1. tetragonal CaRuCuSi2 (100) in #119, 9.9-Å-thick slab: DFT-PBEsol surface energy γ 1.60 J/m²
2. Zr3TiAs4 in P3m1, (11-20) surface, 3.7 Å film: MACE-MPA-0 (machine-learned potential) surface energy γ 1.03 J/m²